Compound, Theory, Remark, ΔE of reaction with adsorbates at infinite separation [eV]
dissociation step *CCHCC → *CCHC + *C on the (211) facet of Rh, RPBE//rev-vdW-DF2, not checked against measurements, -0.64